Calculated properties

glassy InGaZnO4, O atom (bonded to 1 In, 2 Ga and 1 Zn; 3.63 Å from the defect) at interstitial H (charge -1; as a hydroxyl; nearest metals Zn at 2.4 Å, Ga at 2.7 Å, In at 2.8 Å, In at 2.9 Å and Zn at 3.3 Å) by r2SCAN meta-GGA (remark: not checked against measurements; a learned potential made the glass; metals trap two of the electrons, and in HSE06 such forms are almost never as stable as charge +1; includes a lasting rearrangement of the glass; without the cell's charged background, about 0.2 eV higher per unit of positive charge; with the core hole its sign may differ) → initial-state contribution to the O 1s binding energy shift from the average over O atoms in the defect-free film 0.88 eV, change in the atom's initial-state O 1s binding energy on introducing the defect 0.08 eV